According to r²SCAN+rVV10, a surface Ga atom (bonded to H and 3 O; 1.8 Å below the adsorbate-free surface's top heavy atom) beside reacted SiH4 (split into SiH3 (on O) and H (on Ga)) on bare amorphous InGaZnO4 (coverage 0.86 per nm²) (remark: one small patch, and a learned potential made the glass; other products may be lower) has a bond length Ga-H of 1.53 Å, a shortest bond length Ga-O of 1.85 Å and a longest bond length Ga-O of 1.90 Å.